Computed values

- Zr-Zn compound Zr$_3$Zn$_5$ (Cmmm): DFT-r2SCAN resistivity times mean free path along worst axis 20.9 ×10⁻¹⁶ Ω m²
- Ba-Au-Ga compound Ba$_3$Au$_4$Ga$_4$ (Immm): DFT-r2SCAN colour CIELAB (L*) 81, colour CIELAB (a*) 0.00, colour CIELAB (b*) 3, colour CIELAB (C*) 3